Simulation summary

RS-DDH+SOC predicts that the point defect In(Sc)× (site 4 of 4) in AlIn₂Sc₄N₇ (Imm2) (simulation box of 28 atoms) has a theoretical largest spacing between adjacent energy levels near the Fermi level of 2.485 eV and a theoretical HOMO-LUMO gap of 2.485 eV. vdW-DF3-opt1 gives Cd5SSe4 (I-4) a theoretical largest spacing between adjacent energy levels near the Fermi level of 0.437 eV and a theoretical HOMO-LUMO gap of 0.437 eV.